DFT results

Q: What does PBEsol on r2SCAN geometries give for interstitial Ag in amorphous Al₃O₃N (Fermi level at the middle of the band gap) (remark: not checked against measurements; a learned potential made the glass)?
A: The minimum-energy charge state q is 1 e.

Q: What does HSE06 on r2SCAN geometries give for Na interstitial at the perfect screw dislocation in CSi (F4̄3m, #216) (Burgers vector 1/2⟨110⟩, line along ⟨110⟩, core structure: glide set, reconstructed with a double period, one defect per 12.3 Å of line) (remark: not checked against measurements)?
A: The equilibrium charge state q at the dislocation core for EF = E_VBM + Eg/2 is 1 e, the ground-state charge of the defect in bulk material away from the dislocation, EF at the middle of the band gap is 1 e, the core-site defect level (+3/+1) above bulk Ev is 0.96 eV, the core-site defect level (+1/0) above bulk Ev is 1.25 eV and the core-site defect level (0/-1) above bulk Ev is 1.86 eV.

Task: estimate the DD-PBE0 on r2SCAN geometries result for interstitial Au in amorphous Si₂N₂O (Fermi level at the middle of the band gap) (remark: not checked against measurements; a learned potential made the glass; no lower charge was tried).
Answer: minimum-energy charge state q -1 e

Task: estimate the HSE06 on r2SCAN geometries result for substitutional Cu on the Ga site at a pure-edge threading dislocation (b = a) in GaN (P6₃mc, #186) (Burgers vector 1/3⟨11-20⟩, line along [0001], glide plane (1-100), core structure: 5/7 ring, one defect per 10.4 Å of line) (remark: not checked against measurements).
Answer: most stable charge state at the dislocation core with the Fermi level 51% of the way up the gap 0.00 e, most stable charge state in the bulk with the Fermi level 51% of the way up the gap -1 e, bulk defect level (+1/0) above Ev 0.30 eV, bulk defect level (0/-1) above Ev 0.99 eV and bulk defect level (-1/-2) above Ev 2.94 eV

Task: estimate the r²SCAN result for an extra Mo atom in amorphous CaMgSi2O6 (Fermi level at mid-gap) (remark: not checked against measurements; a learned potential made the glass; a higher charge may be more stable).
Answer: minimum-energy charge state q 3 e

Q: What does r²SCAN give for interstitial Ir in amorphous WO₃ (Fermi level at the middle of the band gap) (remark: not checked against measurements; a learned potential made the glass)?
A: The minimum-energy charge state q is 3 e.

Task: estimate the r²SCAN result for interstitial Ba in amorphous Si₂N₂O (Fermi level at the middle of the band gap) (remark: not checked against measurements; a learned potential made the glass; no lower charge was tried; the guest binds to a flaw of the glass in some cells).
Answer: minimum-energy charge state q 0.00 e

Task: estimate the PBEsol on r2SCAN geometries result for one excess Pt atom in hydrogenated a-SiCN at 39 at.% H (Fermi level at the middle of the band gap) (remark: not checked against measurements; the glass is a bond-switching model).
Answer: minimum-energy charge state q 0.00 e

Q: What does HSE06 on r2SCAN geometries give for vacancy-type Frank partial with interstitial Ni at its core, in Si (Fd3̄m, #227) (Burgers vector 1/3⟨111⟩, line along ⟨110⟩, fault plane (111), core structure: 5/7 ring, with every atom fourfold, one defect per 15.4 Å of line) (remark: not checked against measurements)?
A: The equilibrium charge state q at the dislocation core for EF = E_VBM + Eg/2 is 0.00 e and the ground-state charge of the defect in bulk material away from the dislocation, EF at the middle of the band gap is 0.00 e.

Q: What does HSE06 on r2SCAN geometries give for the zinc vacancy in the core of the 30° Zn-core Shockley partial in SeZn (F4̄3m, #216) (Burgers vector 1/6⟨112⟩, line along ⟨110⟩, glide plane (111), core structure: glide set, unreconstructed, one defect per 16.0 Å of line) (remark: not checked against measurements)?
A: The equilibrium charge state q at the dislocation core for EF = E_VBM + Eg/2 is -2 e, the ground-state charge of the defect in bulk material away from the dislocation, EF at the middle of the band gap is -2 e, the bulk defect level (+1/0) above Ev is 0.02 eV, the bulk defect level (0/-1) above Ev is 0.30 eV and the bulk defect level (-1/-2) above Ev is 0.59 eV.

Task: estimate the r2SCAN+rVV10 on r2SCAN geometries result for an extra Mo atom in hydrogenated amorphous silicon nitride (SiN:H) with 20% H (Fermi level at mid-gap) (remark: not checked against measurements; the glass is a bond-switching model; no lower charge was tried).
Answer: minimum-energy charge state q 1 e

Q: What does PBEsol on r2SCAN geometries give for an extra Ag atom in fluorosilicate glass (SiOF) with 7% F (Fermi level at the middle of the band gap) (remark: not checked against measurements; the glass is a bond-switching model)?
A: The minimum-energy charge state q is 1 e.

Q: What does HSE06 on r2SCAN geometries give for B on Ga's site at the As core of the 90° Shockley partial in GaAs (F-43m) (Burgers vector 1/6⟨112⟩, line along ⟨110⟩, glide plane (111), core structure: glide set, with the double-period reconstruction, one defect per 16.0 Å of line) (remark: not checked against measurements)?
A: The equilibrium charge state q at the dislocation core for EF = E_VBM + Eg/2 is 0.00 e, the ground-state charge of the defect in bulk material away from the dislocation, EF at the middle of the band gap is 0.00 e and the core-site defect level (0/-3) above bulk Ev is 0.94 eV.

Task: estimate the HSE06 on r2SCAN geometries result for interstitial Sn in amorphous ZrO₂ (Fermi level at the middle of the band gap) (remark: not checked against measurements; a learned potential made the glass; this method may prefer other sites).
Answer: minimum-energy charge state q 4 e

Task: estimate the PBEsol on r2SCAN geometries result for one excess Sn atom in hydrogenated a-SiCN at 21 at.% H (Fermi level at the middle of the band gap) (remark: not checked against measurements; the glass is a bond-switching model; no lower charge was tried; the guest binds to a flaw of the glass in some cells; this method may prefer other sites).
Answer: minimum-energy charge state q 0.00 e

Q: What does PBEsol on r2SCAN geometries give for an extra Co atom in amorphous Y2Si2O7 (Fermi level at mid-gap) (remark: not checked against measurements; a learned potential made the glass)?
A: The minimum-energy charge state q is 2 e.

Q: What does DD-PBE0 on r2SCAN geometries give for Zn interstitial in amorphous SiBCN with an H content of 8% (Fermi level at the middle of the band gap) (remark: not checked against measurements; the glass is a bond-switching model; no lower charge was tried; the guest binds to a flaw of the glass in some cells)?
A: The minimum-energy charge state q is 0.00 e.

Q: What does DD-PBE0 on r2SCAN geometries give for Si-rich a-SiN:H (13% H) containing one added Ni atom (Fermi level at the middle of the band gap) (remark: not checked against measurements; the glass is a bond-switching model)?
A: The minimum-energy charge state q is 0.00 e.

Q: What does HSE06 on r2SCAN geometries give for S on N's site at the threading edge (a-type) dislocation in AlN (P63mc) (Burgers vector 1/3⟨11-20⟩, line along [0001], glide plane (1-100), core structure: 4 ring, one defect per 10.0 Å of line) (remark: not checked against measurements)?
A: The equilibrium charge state q at the dislocation core for EF = E_VBM + Eg/2 is 1 e, the ground-state charge of the defect in bulk material away from the dislocation, EF at the middle of the band gap is 1 e and the core-site defect level (+1/0) above bulk Ev is 3.34 eV.

Task: estimate the HSE06 on r2SCAN geometries result for interstitial Sn in amorphous Zr₂Al₂O₇ (Fermi level at the middle of the band gap) (remark: not checked against measurements; a learned potential made the glass).
Answer: minimum-energy charge state q 4 e

Task: estimate the HSE06 on r2SCAN geometries result for an extra Rh atom in organosilicate glass (SiCOH), CH₂ bridge fraction 25% (Fermi level at the middle of the band gap) (remark: not checked against measurements; the glass is a bond-switching model).
Answer: minimum-energy charge state q 0.00 e